First-principles data

compound; space group; functional; result
Cl2ErI; #12; r²SCAN+rVV10; "hole effective mass perpendicular to the ab plane 3.2 m_e; a-axis hole effective mass 13 m_e; effective hole mass parallel to b 21 m_e"
Br9Mn2NaRb3; #164; r²SCAN+U+rVV10; "EFG Vzz (Na) -0.13 ×10²¹ V/m²; electric field gradient asymmetry η at the sodium nucleus 0.00; Na quadrupolar coupling magnitude 0.334 MHz; highest pure quadrupole resonance frequency of sodium 0.167 MHz; EFG Vzz (Mn) 0.56 ×10²¹ V/m²; electric field gradient asymmetry η at the manganese nucleus 0.00"
GdCoSi3; I4mm; DFT (r2SCAN); "shear modulus G 78.9 GPa; Young's modulus E 197 GPa; Poisson coefficient 0.25; crystallographic density Dx 6.39 g/cm³; bulk modulus −V(∂P/∂V) 129 GPa; universal elastic anisotropy (AU) 0.02"
Cu2Fe3Pt4; #12; DFT (r2SCAN); "ρ × λ (worst axis) 16.1 ×10⁻¹⁶ Ω m²; spin polarization of the current 66 %"
GaIn2Mg8; #12; DFT (r2SCAN); "Bader volume averaged over Mg sites 12.0 Å^3; Bader volume averaged over In sites 46.5 Å^3; Bader volume averaged over Ga sites 50.6 Å^3"
Zr4AlGe7; I-4m2; DFT (r2SCAN); "4d-projected local density of states at the Fermi level per eV per zirconium atom 0.35; 3p-projected local density of states at the Fermi level per eV per aluminum atom 0.10; 4s-projected local density of states at the Fermi level per eV per germanium atom 0.012; 4p-projected local density of states at the Fermi level per eV per germanium atom 0.094"
monazite-type CaO4S; -; GW (G₀W₀@r²SCAN); "calculated smallest direct gap 9.77 eV; renormalisation factor Z at the valence-band maximum 0.81; Z factor at the conduction band edge 0.87"
CaO7Si2Th; #5; hybrid DFT (HSE06); calculated band-gap energy 6.3 eV
O6PuRbRu; #74; r²SCAN+U; mean atomic volume 16 Å³/atom
K2PuSbTe4; #10; r²SCAN+rVV10; "E_hull 6 meV per atom; cohesive energy 3.32 eV per atom; crystallographic density Dx 5.51 g/cm³; formation energy E_f calculated with spin–orbit coupling (SOC) -1.008 eV per atom"
Cu4Zn2Zr3; #164; DFT (r2SCAN); "occupation n_4d per Zr atom 3.5; band center ε_4d − EF of occupied Zr states -2.17 eV; occupation n_3d per Cu atom 9.7; band center ε_3d − EF of occupied Cu states -3.48 eV; occupation n_3d per Zn atom 9.9; band center ε_3d − EF of occupied Zn states -7.18 eV"
NaHoSiO4; Pnma; DFT (r2SCAN); "me*[001] 0.51 m_e; conduction-band effective mass along b 0.51 m_e; electron effective mass along a 0.52 m_e"